Simulation summary

crystal & space group & system & theory & average nearest-neighbor distance [Å] & smallest first-neighbour distance of palladium [Å] & longest center-to-vertex distance in the Pd coordination polyhedron [Å] \\
\hline
Ni$_{3}$PdCo$_{2}$ & P3m1 & (0001) plane strained biaxially by -4.5%, remaining dimensions unchanged & DFT-PBEsol & 2.394 & 2.411 & 2.599 \\